[r²SCAN] cubic Fe2MoAl(311) in No. 225: surface formation energy = 2.66 J m-2
[r²SCAN+rVV10] rhombohedral RbK2Ag3Sb2(0001) in No. 166 (remark: may be polar): surface formation energy = 0.47 J m-2
[r²SCAN] orthorhombic ZrVMo(112) in No. 74: surface formation energy = 2.46 J m-2
[r²SCAN] tetragonal In2GeSe(001) in No. 122: surface formation energy = 0.64 J m-2
[r²SCAN+D4] CF4 in C2/c, (100) surface: surface formation energy = 0.06 J m-2
[r²SCAN+rVV10] Pb7Bi4Se13 in C2/m, (10-3) surface: surface formation energy = 0.49 J m-2
[r²SCAN] tetragonal Nb3Mn3C(211) in No. 109: surface formation energy = 2.65 J m-2
[r²SCAN] orthorhombic SrCaSi(102) in No. 62: surface formation energy = 0.79 J m-2